Calculated properties

Calculations on CaBa in Fd-3m, No. 227 with r²SCAN (remark: doubtful) yield an electronic mean free path at T = 300 K of 10.92 nm.

Calculations on LiIn3 in Pm-3m, No. 221 (lattice parameters set to In3Ga values) with GGA-PBEsol yield an electronic mean free path at T = 300 K of 7.368 nm.

With r²SCAN, we obtain for GaZr3 in Pm-3m, No. 221 an electronic mean free path at T = 300 K of 4.357 nm.